Formula & Symmetry & System & Functional & Remark & Result \\
\hline
La1 N1 Rh2 Si2 & I4/mmm, tetragonal & fluorine incorporated on the nitrogen sublattice, 1 in 5 & SevenNet-l3i5 (machine-learned potential) & - & substitution energy E_sub -2.01 eV \\
CaIrGa3 & I4mm & neutral Ga vacancy (8-fold site), 25-atom cell & PBEsol & - & mean outward relaxation of the nearest neighbours around the defect -0.310 Å; maximum host-atom displacement Δr_max 0.915 Å \\
Si3 Y4 Zr1 & P-31m, trigonal & vanadium incorporated on the zirconium sublattice, 1 in 4 & r²SCAN & - & electronic DOS in a window of about ±0.4 eV centered on the Fermi energy 0.672 states/eV per atom; net μ_spin per cell 0.093 μB; largest atomic spin magnetic moment 0.195 μB \\
Ag2 Al2 Cu1 & R3m, rhombohedral & palladium incorporated on the copper sublattice, 1 in 7 & HSE06 & doubtful: it includes the strain energy of another functional's geometry & substitution energy E_sub -1.35 eV \\
ScCo4Sn2Ge4 & I-42m & (100) surface, 9.7 Å film & LDA & - & work function 4.67 eV \\
MnCo & Pm-3m & - & LDA (VWN) & - & electronic DOS in a window of about ±0.4 eV centered on the Fermi energy 0.987 states/eV per atom; spin polarization near the Fermi level 67.69 %; largest atomic spin magnetic moment 2.672 μB \\
O7 P2 V1 & P21, monoclinic & niobium incorporated on the vanadium sublattice, 1 in 4 & SOGGA & - & theoretical width of the largest electronic gap close to E_F 2.013 eV; theoretical highest occupied to lowest unoccupied eigenvalue gap 0.000 eV \\
Ag5 F6 & C2/m, monoclinic & - & HSE06 & - & electronic DOS in a window of about ±0.4 eV centered on the Fermi energy 0.284 states/eV per atom \\